* ordered GeS₀.₂₅Te₀.₇₅ in #160: WC (remark: doubtful: the gap is so narrow that the bands may be inverted) average electron effective mass 0.26 m₀
* V₃PbC in #63: vdW-DF-C09 computed band gap 0.00 eV
* TaW₄MoN₆ in #156: r2SCAN V/N 12.0 Å³ per atom
* Ni₃Sn₂Sb in #63: BEEF-vdW ΔE_f -0.25 eV atom⁻¹
* Rb₃Na₃Cd₆AsP₅ in #157: PBEsol V/N 25.5 Å³ per atom
* CrRhAu in #129: MACE-MPA-0 (machine-learned potential) (remark: not the ground state) V/N 15.5 Å³ per atom
* PbBeSSe in #8: PBEsol computed band gap 0.63 eV
* Mn₂FeGa in #123: PBEsol lowest zone-centre optic mode frequency (negative when imaginary) 152.8 cm^-1
* MnCo₂Pt₈ in #12, -3% biaxial strain in the (100) plane: PBEsol total magnetic moment per atom 0.83 μB/atom
* SnBiTe₃ in #11: r2SCAN mass per unit volume 6.633 g/cm^3, nearest-neighbor distance averaged over all atoms 3.038 Å, unit-cell parameter a 7.457 Å, b-axis length 4.307 Å, cell length c 11.28 Å, conventional unit cell angle β 100.8 °
* Mn₃Si in #194, on the lattice of Mn3Ge: PBEsol+DMFT largest persistent d-electron local moment in the paramagnet 1.482 μ_B, highest instantaneous on-site magnetic moment of the d electrons 2.412 μ_B, quasiparticle mass renormalization 3.336
* Cr₂GaC MAX phase in #194, -1% biaxial strain in the (0001) plane: AM05 mean density of states in a window of roughly ±0.2 eV centred on E_F 0.801 states/eV per atom
* Ni₂AuCuSn₄ in #164: HSE06 ΔE_f -0.20 eV atom⁻¹
* Fe3CoPdMn in P3m1: r2SCAN mean density of states in a window of roughly ±0.2 eV centred on E_F 0.634 states/eV per atom, spin polarization near the Fermi level -58.28 %, maximum local spin moment 3.712 μ_B
* ordered Sn₀.₂₅Ge₀.₅Si₀.₂₅O₂ in #65: LAK (remark: doubtful: it includes the strain energy of another functional's geometry) ΔE_f -2.10 eV atom⁻¹
* BaFeS₂O₈ in #164, +0.75% uniaxial strain along [0001]: r2SCAN total magnetic moment per atom 0.33 μB/atom
* PtSeO4 in Cmcm, on the lattice of NiSeO4: HSE06 computed band gap 0.91 eV
* Pd₆PTe₂ in #107: PET-MAD-S 1.6 (machine-learned potential) lowest zone-centre optic mode frequency (negative when imaginary) -91.44 cm^-1
* MgHg4S2Se3 in R3m, -2.25% biaxial strain in the (0001) plane, other dimensions held: HSE06 computed band gap 0.40 eV
* In₂AlPAs₂ in #6: PET-OMAD-S (machine-learned potential) ΔE_f -0.27 eV atom⁻¹
* Fe₃Ni₇ in #12, +1.5% biaxial strain in the (001) plane: r2SCAN longest Fe bond length in the first coordination shell 2.656 Å, lattice strain perpendicular to the (001) planes -1.125 %
* Mn3Ge in P63/mmc, +2.4% uniaxial strain along [1-100]: PBEsol unit-cell parameter a 5.164 Å, cell length c 4.089 Å, mass per unit volume 8.503 g/cm^3, nearest-neighbor distance averaged over all atoms 2.464 Å, minimum first-shell distance around Mn 2.423 Å, longest Mn bond length in the first coordination shell 2.669 Å [experimental value: unstrained Mn3Ge (D0_19, P63/mmc): a = 5.347 Å (composition Mn3.4Ge)]
* PbCoC₂O₆ in #166: r2SCAN mass per unit volume 5.517 g/cm^3, nearest-neighbor distance averaged over all atoms 1.521 Å, unit-cell parameter a 4.969 Å, cell length c 16.30 Å, mean distance d_avg of the 6 nearest atoms from the Co site 2.048 Å
* Ga₆AlN₂As₅ in #8, -2.4% uniaxial strain along [010]: HSE06 computed minimum direct energy gap 0.676 eV, strain energy 4.949 meV per atom, applied uniaxial stress (σ > 0 for tension) -3.497 GPa